DFT-r2SCAN run on intermetallic BaCu2Zn3 (space group No. 63) finished: first-neighbor distance r(Cu–Zn) = 2.51 Å, first-neighbor distance r(Ba–Zn) = 3.30 Å
DFT-r2SCAN run on Ti8Al3 (space group C2/m) finished: d_NN(Ti–Ti) = 2.78 Å, first-neighbor distance r(Ti–Al) = 2.81 Å